{"formula": "4H-SiC", "case": "P-O pair (P_Si–O_i), 4H polytype, charge 0, spin 1/2, on the hexagonal site of Si, about Cs symmetry, nucleus: Si with 4 C at 1.84 to 1.88 Å, 2.75 Å from the atom with the most spin", "xc": "HSE06 hybrid DFT", "remark": "this charge is never the stable one; the isotropic part lacks core polarization", "²⁹Si principal hyperfine coupling constant (smallest in magnitude) [MHz]": -17.7, "²⁹Si hyperfine parameter A_2 (principal values ordered by magnitude) [MHz]": -18.0, "largest-magnitude principal component of A(²⁹Si) [MHz]": -19.5}
{"formula": "β-Si3N4", "case": "Al-H pair (Al_Si–H_i), charge -1, spin 1/2, about Cs symmetry, nucleus: Si with 4 N at 1.73 to 1.74 Å, 2.74 Å from the atom with the most spin", "xc": "HSE06 hybrid DFT", "remark": "this charge is never the stable one; the isotropic part lacks core polarization", "²⁹Si principal hyperfine coupling constant (smallest in magnitude) [MHz]": -1.57, "²⁹Si hyperfine parameter A_2 (principal values ordered by magnitude) [MHz]": -1.69, "largest-magnitude principal component of A(²⁹Si) [MHz]": -3.06}
{"formula": "diamond cubic Si", "sg": "Fd-3m", "case": "Ge-N pair (Ge_Si–N_Si), charge 0, spin 1/2, about C3v symmetry, nucleus: Si with 4 Si at 2.35 to 2.36 Å, 7.8 Å from the atom with the most spin, mean of 3 alike", "xc": "HSE06 hybrid DFT", "remark": "sensitive to the k-mesh; rough, as it's sensitive to the k-mesh; the isotropic part lacks core polarization", "²⁹Si principal hyperfine coupling constant (smallest in magnitude) [MHz]": -4.38, "²⁹Si hyperfine parameter A_2 (principal values ordered by magnitude) [MHz]": -4.42, "largest-magnitude principal component of A(²⁹Si) [MHz]": -4.98}